DFT results

triclinic LiTaNb2O8 (space group P-1, triclinic) | r²SCAN+rVV10 | ΔE_mix vs. P21/c LiNb3O8 and P21/c LiTa3O8: -0.149 meV per atom
triclinic ordered LiTa1.75Nb1.25O8 (space group P1, triclinic) | AM05 (remark: doubtful: it includes the strain energy of another functional's geometry) | ΔE_mix vs. P21/c LiNb3O8 and P21/c LiTa3O8: -0.425 meV per atom